First-principles data

GGA-PBEsol gives ordered In0.25Ga0.25Al0.5P (R3m, no. 160) ((10-10) in-plane biaxial strain of -0.75%) a strain-induced change in total energy of 1.258 meV per atom and a ⟨σ∥⟩ (tension positive) of -1.208 GPa. PET-MAD-S 1.6 (machine-learned potential) predicts that RuB2 (Pmmn, no. 59) (-1.6% strain applied along the [100] axis) has a strain-induced change in total energy of 2.900 meV per atom and a uniaxial stress (tension positive) of -6.651 GPa. PET-OMAD-S (machine-learned potential) gives ordered Sr0.5Ca0.5Zr0.5Ti0.5O3 (P-42c, no. 112) (+2% strain applied along the [001] axis) a strain-induced change in total energy of 4.265 meV per atom and a uniaxial stress (tension positive) of 5.410 GPa. PET-MAD-S 1.6+D3(BJ) (machine-learned potential) predicts that MgZn6Se7 (R3m) (+1.6% biaxial strain in the (0001) plane, other dimensions held) has a strain-induced change in total energy of 5.142 meV per atom and a ⟨σ∥⟩ (tension positive) of 2.178 GPa. GGA-PBEsol predicts that TaLaBa2O6 (R-3, no. 148) ((0001) in-plane biaxial strain of +2%) has a strain-induced change in total energy of 8.845 meV per atom and a ⟨σ∥⟩ (tension positive) of 4.548 GPa. PET-MAD-S 1.6+D3(BJ) (machine-learned potential) gives ordered SnS1.75Se0.25 (P3m1, no. 156) (ε_biax = +2.4% in the (0001) plane, all other strains zero) a strain-induced change in total energy of 13.64 meV per atom and a ⟨σ∥⟩ (tension positive) of 3.728 GPa. MACE-MPA-0+D3(BJ) (machine-learned potential) predicts that ordered Mo0.5W0.5S2 (C2/m, no. 12) ((100) in-plane biaxial strain of -0.5%) has a strain-induced change in total energy of 0.983 meV per atom and a ⟨σ∥⟩ (tension positive) of -1.769 GPa. r²SCAN gives ordered Hf0.5Ti0.5O2 (Cm, no. 8) ((010) in-plane biaxial strain of +2%) a strain-induced change in total energy of 10.47 meV per atom and a ⟨σ∥⟩ (tension positive) of 6.358 GPa. GGA-PBEsol predicts that cubic SrTiO3 (Pm-3m) (+1.2% uniaxial strain along [111]) has a strain-induced change in total energy of 1.394 meV per atom and a uniaxial stress (tension positive) of 3.332 GPa. MACE-MPA-0 (machine-learned potential) gives Ni6CoMn (P4/mmm, no. 123) (-2% strain applied along the [001] axis) a strain-induced change in total energy of 2.436 meV per atom and a uniaxial stress (tension positive) of -3.370 GPa. optB88-vdW predicts that 2H-WSe2 (ε_biax = +2% in the (0001) plane, all other strains zero) has a strain-induced change in total energy of 11.22 meV per atom and a ⟨σ∥⟩ (tension positive) of 4.049 GPa. r²SCAN gives GeSi5 (I-4m2) (-0.75% biaxial strain in the (001) plane) a strain-induced change in total energy of 1.317 meV per atom and a ⟨σ∥⟩ (tension positive) of -1.379 GPa. MACE-MPA-0 (machine-learned potential) gives ordered Ta0.5Nb0.5Ir (P4/mmm, no. 123) ((001) in-plane biaxial strain of +1.6%) a strain-induced change in total energy of 12.09 meV per atom and a ⟨σ∥⟩ (tension positive) of 7.336 GPa. PET-OMat-S (machine-learned potential) gives Nb3HfN4 (Imm2, no. 44) ((100) in-plane biaxial strain of +3%) a strain-induced change in total energy of 34.63 meV per atom and a ⟨σ∥⟩ (tension positive) of 16.00 GPa. PET-OMAD-S (machine-learned potential) gives face-centered cubic Pd ((001) in-plane biaxial strain of +1%) a strain-induced change in total energy of 0.607 meV per atom and a ⟨σ∥⟩ (tension positive) of 0.698 GPa. GGA-PBE gives ordered SnS0.5Se0.5 (R-3m, no. 166) ((11-20) in-plane biaxial strain of -1%) a strain-induced change in total energy of 1.736 meV per atom and a ⟨σ∥⟩ (tension positive) of -1.031 GPa. r²SCAN predicts that AuScSi (P-6m2, no. 187) (ε_biax = -1.5% in the (0001) plane, all other strains zero) has a strain-induced change in total energy of 9.734 meV per atom and a ⟨σ∥⟩ (tension positive) of -5.995 GPa. MEAM (force field) gives Ni3FeMn2 (Pmmm, no. 47) (applied [010]–[100] shear of +4.5%) (remark: doubtful: it relaxed to a cell whose proportions differ from the given one's by over 8%) a strain-induced change in total energy of 6.044 meV per atom and a σ_shear of 3.681 GPa. PET-OMAD-S (machine-learned potential) gives high quartz (SiO2) (-2% strain applied along the [11-20] axis) a strain-induced change in total energy of 2.035 meV per atom and a uniaxial stress (tension positive) of -2.312 GPa. PET-MAD-S 1.6 (machine-learned potential) predicts that ordered Sc0.5In0.5N (R-3m, no. 166) (+4.5% strain along the [1-100] axis, no transverse cell relaxation) has a strain-induced change in total energy of 26.60 meV per atom and a uniaxial stress (tension positive) of 15.31 GPa. GGA-PBEsol predicts that 8H-SiC (P6_3mc, no. 186) (ε_biax = +3% in the (0001) plane, all other strains zero) has a strain-induced change in total energy of 32.92 meV per atom and a ⟨σ∥⟩ (tension positive) of 15.92 GPa. GFN1-xTB (tight binding) gives ordered MoS0.75Se1.25 (P3m1, no. 156) ((0001) in-plane biaxial strain of +0.8%) (remark: doubtful: it relaxed to a cell whose proportions differ from the given one's by over 8%) a strain-induced change in total energy of 1.255 meV per atom and a ⟨σ∥⟩ (tension positive) of 1.283 GPa. GFN1-xTB (tight binding) predicts that SnSi6Ge7 (R3m) (+1% uniaxial strain along [0001]) has a strain-induced change in total energy of 0.842 meV per atom and a uniaxial stress (tension positive) of 1.117 GPa. vdW-DF2 predicts that hexagonal LaBr3 (ε_biax = +2.4% in the (0001) plane, all other strains zero) has a strain-induced change in total energy of 6.426 meV per atom and a ⟨σ∥⟩ (tension positive) of 1.164 GPa. MACE-MPA-0 (machine-learned potential) predicts that Zr2BiKO6 (C2/m, no. 12) ((010) in-plane biaxial strain of +0.75%) has a strain-induced change in total energy of 1.087 meV per atom and a ⟨σ∥⟩ (tension positive) of 1.226 GPa. Stillinger-Weber (force field) gives ordered ZnSe0.5S0.25Te0.25 (Pm, no. 6) (ε_biax = +1.5% in the (010) plane, all other strains zero) a strain-induced change in total energy of 5.736 meV per atom and a ⟨σ∥⟩ (tension positive) of 2.521 GPa. PET-MAD-S 1.6 (machine-learned potential) gives SnSi4Ge5 (I-4m2) (+1% uniaxial strain along [110], other dimensions held) a strain-induced change in total energy of 0.819 meV per atom and a uniaxial stress (tension positive) of 1.134 GPa. GGA-PBE gives a sheet of BiSbSTe2 (+1% biaxial strain in its plane) a strain-induced change in total energy of 1.268 meV per atom and a mean in-plane stress (σxx + σyy)/2 (negative in compression) of 0.767 N/m. PET-OMAD-S+D3(BJ) (machine-learned potential) predicts that β-AlLiH4 (+1% strain applied along the [001] axis) has a strain-induced change in total energy of 0.125 meV per atom and a uniaxial stress (tension positive) of 0.512 GPa. SevenNet-l3i5 (machine-learned potential) gives Bi4Ni3 (C2/m, no. 12) (ε_biax = +3% in the (001) plane, all other strains zero) a strain-induced change in total energy of 18.82 meV per atom and a ⟨σ∥⟩ (tension positive) of 4.362 GPa. LDA gives Al2NP (R3m, no. 160) (+0.5% strain applied along the [1-100] axis) a strain-induced change in total energy of 0.105 meV per atom and a uniaxial stress (tension positive) of 0.508 GPa. MACE-MPA-0 (machine-learned potential) gives In4P2AsSb (P-4m2) (-1.5% biaxial strain in the (001) plane) a strain-induced change in total energy of 2.528 meV per atom and a ⟨σ∥⟩ (tension positive) of -0.918 GPa.